1. Zr₂ScAg₂S₆ (P-31m): r2SCAN shortest Sc–S distance 2.58 Å, shortest Zr–S distance 2.59 Å, shortest Ag–S distance 2.76 Å
2. VHf₂LiF₁₁ (C2/m): r2SCAN+U magnitude of the Hf quadrupole coupling constant 1575 MHz, highest pure quadrupole resonance frequency of hafnium 334 MHz, electric field gradient V_zz at V 0.68 ×10²¹ V/m², V quadrupolar asymmetry parameter η_Q 0.91, magnitude of the V quadrupole coupling constant 0.856 MHz, highest pure quadrupole resonance frequency of vanadium 0.167 MHz
3. Co₃Fe₃Ge₂ (Pmmm): r2SCAN absorptive part of the interband relative permittivity at 3 eV 14, absorptive part of the interband relative permittivity at 5 eV 8.9
4. SnRuFeHf (F-43m): r2SCAN elastic stiffness C11 314 GPa, elastic stiffness C12 107 GPa, elastic stiffness C44 112 GPa
5. ZnMgSc₄ (P4/mmm): r2SCAN volume 22.4 A^3/atom
6. ScP₂O₇ (P2₁): r2SCAN B_0 56 GPa
7. Ti₄GeSiN₂ (P-6m2): r2SCAN absorptive part of the interband relative permittivity at 0.5 eV 37, absorptive part of the interband relative permittivity at 0.75 eV 37, absorptive part of the interband relative permittivity at 1 eV 41, absorptive part of the interband relative permittivity at 1.25 eV 30, absorptive part of the interband relative permittivity at 1.5 eV 17, absorptive part of the interband relative permittivity at 2 eV 21
8. Ir₂Ti₂Mg (P4/mbm): r2SCAN average interband ε₂ between 800 and 2500 nm 21